DFT results

compound  symmetry  functional  result
DyPtIn  P-62m  DFT-r2SCAN  states at the Fermi level 0.80 per eV per atom
YMg2Ni  Cmcm  DFT-r2SCAN  unscreened plasma energy of free electrons 3.50 eV; least unscreened plasma energy over polarisations 2.84 eV; lowest plasmon 12.47 eV; plasmonic quality −ε1/ε2 at 633 nm 0.25; sunlight absorbed by an opaque piece 35 %; daylight through a 10 nm film 21 %